r2SCAN+rVV10 gives the reaction GeH4(g) → GeH3* + H* (dissociative adsorption) at two neighbouring top atoms (bare C and bare C) on 4H-SiC(000-1) that is otherwise covered with H (A = 0.98 nm² per surface cell) a r(Ge-C), bond formed, in the product geometry of 1.96 Å and a r(H-C), bond formed, in the product geometry of 1.10 Å. r2SCAN+rVV10 predicts that the reaction Ge-H* + MgCp2 → Ge-C5H5* + MgH(C5H5) (ligand's swap with surface hydrogen) on H-terminated Ge(100)-(2×1) with one H per dimer atom (A = 1.28 nm² per surface cell) has a r(Ge-C), bond formed, in the product geometry of 2.04 Å.